Computed values

crystal & space group & method & minimum ruthenium–oxygen bond distance d$_{min}$ [angstrom] & minimum cesium–oxygen bond distance d$_{min}$ [angstrom] \\
\hline
Cs$_{2}$RuO$_{3}$ & P$\bar{6}$2c & r²SCAN+rVV10 & 1.77 & 2.99 \\